Computed values

| Formula | Symmetry | Theory | Computed least direct gap [eV] | Computed band gap with spin-orbit coupling [eV] |
|---|---|---|---|---|
| Mn1 O4 Sb1 | P2_1/c | HSE | 2.17 | 1.83 |